First-principles data

Ti substituting for Mo at the coincidence interface of tetragonal MoSi2(110) with β-Si3N4(0001), most stable site, one solute atom per 0.53 nm², matched at 3:1 surface cells, rotated by 29.9°, Si3N4 strained by 3.1% and 2.8% / DFT (r2SCAN) (remark: an idealized interface, with no sites tried inside the Si3N4) / shortest Ti-Si distance from the solute 2.63 Å / shortest Ti-Mo distance from the solute 2.80 Å / Bader charge of the Ti solute 1.32 e / Voronoi volume of the Ti solute 14.5 Å³